| Formula | Space group | Case | Functional | Result |
|---|---|---|---|---|
| ε-Ti₂N | - | substitutional Ce on the Ti site (Ce_Ti), 12.5% Ce | PBEsol+SOC | density of states within about 0.4 eV of the Fermi level 0.862 states/eV per atom |
| MnRhP | P31m | - | DFT (PBEsol) | density of states within about 0.4 eV of the Fermi level 0.535 states/eV per atom; spin polarisation near the Fermi level -45.20 %; largest spin moment on one atom 3.085 μB |
| Sc₄Rh₂CuZn | R3̄m | - | DFT (PBEsol) | lowest optical phonon at the zone centre (negative if imaginary) 80.68 cm⁻¹ |
| Pd₇InGe₂ | I4/mmm | (1 0 0) slab, 8.0 Å film | PET-OMAD-S (machine-learned potential) | surface energy 1.47 J/m² |
| Mg₂Pd₃Zn | P4/mmm | (1 1 0) slab, 8.4 Å film | DFT (r2SCAN) | surface energy 1.33 J/m² |
| Bi₂S₂Se | Immm | - | N12-SX | calculated smallest direct gap 1.607 eV |
| Ag₂SiTe₃ | Cmc2₁ | - | SevenNet-0 (machine-learned potential) | volume 31.3 Å³ per atom |
| Ba₂SrReO₆ | C2/m | - | DFT (r2SCAN) | lattice constant a 10.42 Å; lattice constant b 6.014 Å; lattice constant c 6.117 Å; density 6.826 g/cm³; mean distance to the nearest neighbour 2.128 Å; β of the conventional cell 125.1 ° |